## amorphous 1:3:6 indium-gallium-zinc oxide, In atom (bonded to 5 O and 1 H; to 6 O without the defect; 2.09 Å from the defect) at an O vacancy holding two H (charge +2; as one H on metal and a hydroxyl; the missing O was bonded to 3 In and 1 Zn; nearest metals In at 2.2 Å, In at 2.4 Å, Zn at 2.5 Å, In at 3.1 Å and In at 3.2 Å)
r²SCAN results
remark: not checked against measurements; a learned potential made the glass; without the cell's charged background, about 0.2 eV higher per unit of positive charge; with the core hole its sign may differ
In 1s BE shift (initial state only) vs. mean In BE of the defect-free film: 0.55 eV
initial-state In 1s core-level binding energy shift relative to the same atom in the defect-free structure: 0.53 eV

## the reaction Ru(EtCp)(dmpd)* → Ru(CH3C(CH)CHC(CH2)CH3)(EtCp)* + H* on Ru(0001) precovered with 7.5 CO per nm², 1.59 nm² cell, dmpd: 2,4-dimethylpentadienyl
harmonic transition-state theory on rev-vdW-DF2 results
remark: this method missed its lab check on clean surfaces' barriers; may be too fast, as any rise to the separated fragments isn't counted
log10 of the forward rate constant in s⁻¹ at 200 °C: 9.0
log10 of the forward rate constant in s⁻¹ at 300 °C: 9.7
log10 of the forward rate constant in s⁻¹ at 400 °C: 10.2